Computed values

When the ligand transfer O* + TaF5 → O-TaF4* + F*, which hands F to a top Si atom (originally bonded to 4 O) on a-SiO2 with 1.4 free OH/nm² (1.45 nm² cell) is calculated with ωB97M-V//r2SCAN+rVV10 (remark: not checked against measurements; one patch of a glass that a learned potential made; the site is in a strained three-membered ring; the surface is metastable, as it has a lower form), the adsorption energy of the reactant in the initial state, negative when bound is -1.36 eV and the energy of reaction at the most stable site found, referenced to the separated reactants is -2.46 eV.
We ran HSE06-D3(BJ)//r2SCAN+rVV10 on the etch step (*N)SiF3 + CHF3(g) → *N(CHF2) + SiF4(g) (CHF3 breaking the last Si-N back bond; once the site has reacted with 2 HF) on (0001)-oriented β-Si3N4 covered by NH2 and NH species at respective areal densities of 6.0 and 6.0 per nm² (1.50 nm² cell) (remark: not checked against measurements) and found that its energy of adsorption before reaction (negative = favourable) is -0.33 eV, its E(separated products) − E(separated reactants) is -0.25 eV, its net energy change from separated reactants to separated products at the best site located is -0.46 eV and its ΔE (separated reactants → adsorbed products) is -0.61 eV.
We ran HSE06-D3(BJ)//r2SCAN+rVV10 on the reaction SiCl4(g) → SiCl3* + Cl* (dissociative adsorption) at two neighbouring rebonded atoms at a step's foot (bare Si and bare Si) on stepped Si(001)-(2×1) with rebonded SB steps, H-terminated except at the reaction site (4.73 nm² cell) (remark: not checked against measurements) and found that its ΔE_ads before reaction (negative if bound) is -0.55 eV and its reaction energy relative to the separated reactants is -2.97 eV.